Simulation summary

Crystal; Space group; Functional; Shear modulus (Hill average) [GPa]; Young's modulus (Hill average) [GPa]; Elastic constant C11 [GPa]; Elastic constant C12 [GPa]; Elastic constant C13 [GPa]; Elastic constant C33 [GPa]
Mg2SnSiO6; R3; rigid-ion Morse (force field); 74.29; 193.5; 328.6; 140.4; 76.67; 252.6